First-principles data

compound & space group & functional & density [g/cm³] & energy above competing phases [meV/atom] & cohesive energy [eV/atom] & states at Fermi level [per eV per atom] \\
\hline
Ca1 La1 O2 & I4_1/amd & r2SCAN meta-GGA & 5.62 & 120 & 5.95 & 0.31 \\
Y2PtTe2 & R-3m & r2SCAN meta-GGA & 6.46 & 343 & 4.91 & 0.05 \\